DFT results

We ran PET-OMAD-S (machine-learned potential) on W2Y2Se9 [P-1] and found that its shear modulus (Hill average) is 20.48 GPa, its Young's modulus (Hill average) is 52.10 GPa, its Poisson's ratio (Hill average) is 0.272, its longitudinal speed of sound in a polycrystal is 3.151 km/s, its transverse speed of sound in a polycrystal is 1.764 km/s and its elastic Debye temperature is 201.6 K.
We ran DFT-HSE06 on Mo2MgSi2 [P4/mbm] and found that its calculated band gap is 0.00 eV.
We ran PET-OMAD-S (machine-learned potential) on Sc4Nb4Sn3Ge [I4mm] (remark: doubtful: the cell and its end members may not have kept one structure) and found that its energy of mixing from ScNbGe and ScNbSn in the P4/nmm structure is 13.65 meV/atom.
When SrIr3Ga2 [P6/mmm] is calculated with PET-OMat-S (machine-learned potential), the lowest optical phonon at the zone centre (negative if imaginary) is -54.68 cm⁻¹.
We ran r2SCAN+D3(BJ) on AgNCO [P21/m] (+1% biaxial strain in the (001) plane) and found that its lowest optical phonon at the zone centre (negative if imaginary) is 32.58 cm⁻¹.
When B3P2Sb [Imm2] is calculated with PET-OMat-S (machine-learned potential), the volume is 13.6 Å³/atom.
When AlZnLu [Imma] is calculated with DFT (LDA), the formation energy is -0.44 eV/atom.
We ran DFT-PBEsol on Y2TeSeF2 [C2/m] (-0.5% equibiaxial strain in (010)) and found that its energy relative to the unstrained cell is 0.469 meV/atom and its mean in-plane stress, positive in tension is -0.686 GPa.
When InZrMg2 [P4/mmm] is calculated with DFT-PBEsol, the density of states within about 0.2 eV of the Fermi level is 0.592 states/eV per atom.
We ran HISS on Co3IrNb2 [R-3m] (cell parameters taken from Zr2IrCo3) and found that its net magnetic moment is 1.04 μB/atom.
We ran r2SCAN+rVV10 on SnFeCd [P4/nmm] and found that its calculated band gap is 0.00 eV.
When AgScS2 [R-3m] is calculated with optB86b-vdW, the volume is 22.7 Å³/atom.